crystal	symmetry	system	theory	remark	result	expt.
PbSnOF2	Pmmn	(100) surface, 8.0 Å film	PBE+D3	-	computed E_g (direct) 2.705 eV	-
Ge3N4	I-43d	neutral N vacancy, 28-atom cell	PBEsol	doubtful	total spin moment m_s of the cell 0.011 Bohr magnetons; largest atomic spin magnetic moment 0.001 Bohr magnetons	-
LaYCl6	P-6	-	PET-OMat-S+D3(BJ) (machine-learned potential)	-	heat of formation -2.67 eV/atom	-
HfZrN	Pmn21	neutral Hf-on-Zr antisite, 24-atom cell, from the pure elements	PBEsol	-	E_form 0.07 eV	-
AuCrO2	C2/m	neutral Cr-on-Au antisite, 32-atom cell	r²SCAN+rVV10	-	total spin moment m_s of the cell 5 Bohr magnetons; largest atomic spin magnetic moment 3.063 Bohr magnetons	-
wurtzite ZnS	P63mc	P substituting for S, 1 in 18	r²SCAN+SOC	doubtful: it includes the strain energy of another functional's geometry	substitution energy E_sub 2.75 eV	-
Ag2GeO3	Pmmn	(100) surface, 6.1 Å film	r²SCAN	-	VBM depth below vacuum 5.57 eV	-
zinc-blende SiGe	F-43m	(110) surface, 9.8 Å film, hydrogen-capped	r²SCAN+rVV10	-	computed E_gap 1.29 eV	Si0.5Ge0.5 (alloy, amorphous): optical gap 1.45 eV (film, hydrogenated a-Si,Ge:H, about 50 at.% Ge, glow discharge, Tauc plot)
RuNiSi4	C2/m, No. 12	-	PBEsol	-	density of states within about 0.4 eV of the Fermi energy 0.261 states/eV per atom	-
Mg2CuAuF6	Fm-3m	-	PBEsol	-	density of states within about 0.4 eV of the Fermi energy 1.189 states/eV per atom	-
NaLiNb2O6	R3, No. 146	V(Na)^{0}, cell size N_atoms = 40	PBE	doubtful: the moment doesn't fit the electron count, so bands are partly filled on this k-mesh	total spin moment m_s of the cell 0.869 Bohr magnetons; largest atomic spin magnetic moment 0.053 Bohr magnetons	-
Mg3ZnO4	C2/m	(010) surface, 7.5 Å film	PBEsol	-	nearest-neighbor distance averaged over all atoms 2.028 angstrom; distance between the top and bottom atomic planes of the slab 5.947 angstrom; shortest nearest-neighbor distance 1.979 angstrom	-